HSE06+D3(BJ) predicts that LiO2I in P42/ncm has a calculated E_g of 2.06 eV.